First-principles data

crystal  symmetry  theory  result  experiment
B5N3Sb2  Imm2  r2SCAN  density 5.084 g/cm³; average nearest-neighbor distance 1.719 Å; lattice constant a 2.780 Å; cell parameter along the b axis 21.33 Å; c-axis length 3.740 Å; average distance from the Sb site to its 4 nearest neighbors 2.480 Å  -
Sc2CuPd  Fm-3m  r2SCAN  density 6.176 g/cm³; average nearest-neighbor distance 2.831 Å; lattice constant a 6.538 Å; average distance from the Cu site to its 8 nearest neighbors 2.831 Å  -
ordered In0.2Ga0.2Al0.6N  Imm2  r2SCAN  density 4.828 g/cm³; average nearest-neighbor distance 1.935 Å; lattice constant a 3.191 Å; cell parameter along the b axis 3.192 Å; c-axis length 22.66 Å; average distance from the N site to its 4 nearest neighbors 1.960 Å  -
copper indium disulfide  R3m  r2SCAN  density 4.738 g/cm³; average nearest-neighbor distance 2.352 Å; lattice constant a 3.919 Å; c-axis length 19.17 Å; minimum pair distance r_min around Cu sites 2.303 Å  CuInS2 (chalcopyrite, I-42d): density 4.75 g/cm³
K2MgGeSe3S  Cm  r2SCAN  density 3.490 g/cm³; average nearest-neighbor distance 2.587 Å; lattice constant a 6.608 Å; cell parameter along the b axis 11.28 Å; c-axis length 6.548 Å; ∠(a, c) of the conventional cell 120.1 °  -
SrTiGe  P4/nmm  PBEsol  density 4.340 g/cm³; average nearest-neighbor distance 2.824 Å; lattice constant a 4.194 Å; c-axis length 9.053 Å; average distance from the Ti site to its 4 nearest neighbors 2.618 Å  -
Ca2Zn3STe4  R3m  r2SCAN  density 4.293 g/cm³; average nearest-neighbor distance 2.675 Å; lattice constant a 4.421 Å; c-axis length 56.12 Å; average distance from the Ca site to its 4 nearest neighbors 2.854 Å  -
2H-vanadium(IV) sulfide  -  r2SCAN+rVV10  density 3.595 g/cm³; average nearest-neighbor distance 2.356 Å; lattice constant a 3.174 Å; c-axis length 12.18 Å; average distance from the S site to its 3 nearest neighbors 2.356 Å  -
Hg3TeS2  C2  r2SCAN  density 7.639 g/cm³; average nearest-neighbor distance 2.449 Å; lattice constant a 21.07 Å; cell parameter along the b axis 4.485 Å; c-axis length 7.869 Å; ∠(a, c) of the conventional cell 111.9 °  -
Nb4N4S3O  P1  r2SCAN  density 5.441 g/cm³; average nearest-neighbor distance 2.129 Å; lattice constant a 5.220 Å; cell parameter along the b axis 5.395 Å; c-axis length 6.001 Å; mean separation ⟨d⟩ between oxygen and its 3 closest neighbors 2.147 Å  -
Y2Au2SO3  Pm  PBEsol  density 7.749 g/cm³; average nearest-neighbor distance 2.115 Å; lattice constant a 6.243 Å; cell parameter along the b axis 3.706 Å; c-axis length 6.675 Å; ∠(a, c) of the conventional cell 115.3 °  -
Hf2SnN MAX phase  -  r2SCAN  density 12.24 g/cm³; average nearest-neighbor distance 2.448 Å; lattice constant a 3.252 Å; c-axis length 14.51 Å; average distance from the Hf site to its 3 nearest neighbors 2.255 Å  a = 3.31, c = 14.3 Å (MAX phase)